Measurements on Bi2Ge3Te6 (R-3m) find a formation enthalpy of -234 kJ/mol. According to r2SCAN+D4, Bi2Ge3Te6 (R3m) has an enthalpy of formation of -0.1 eV/atom. At the r²SCAN level, LaTl2Zn2 (I4/mmm) shows an enthalpy of formation of -0.3 eV/atom. According to r²SCAN, Mg2Rh (Pnma) has an enthalpy of formation of -0.4 eV/atom. At the r²SCAN level, Ca3ErGa2 (P21/m) shows an enthalpy of formation of -0.4 eV/atom. According to r²SCAN, Ru2TaTb (Fm-3m) has an enthalpy of formation of -0.4 eV/atom. At the r²SCAN level, Ac2NiPd (C2/m) shows an enthalpy of formation of -0.5 eV/atom. At the r2SCAN+U level, Li2NiFeO4 (P2/m) shows an enthalpy of formation of -1.7 eV/atom. At the r²SCAN level, OTh2Y (P-3m1) (spin-unpolarized) shows an enthalpy of formation of -1.5 eV/atom. At the r²SCAN level, matlockite-type barium chloride fluoride shows an enthalpy of formation of -3.6 eV/atom. At the r²SCAN level, YbBe2Si2 (C2/m) shows an enthalpy of formation of -0.4 eV/atom. At the r²SCAN level, LiSc2O3 (C2/m) shows an enthalpy of formation of -3.2 eV/atom. At the HSE level, AgF4Na (I4/mcm) shows an enthalpy of formation of -1.7 eV/atom. At the r2SCAN+rVV10 level, CsCu3S3 (P-62m) shows an enthalpy of formation of -0.4 eV/atom. In experiments on MoS2 (P63/mmc), the formation enthalpy is -276 kJ/mol. According to r2SCAN+D4, 3R-molybdenum disulphide has an enthalpy of formation of -1.0 eV/atom. According to r²SCAN, LiPbSb (P42/mmc) has an enthalpy of formation of -0.3 eV/atom. At the rev-vdW-DF2 level, AuIBr2Cl2 (P-1) shows an enthalpy of formation of -0.2 eV/atom.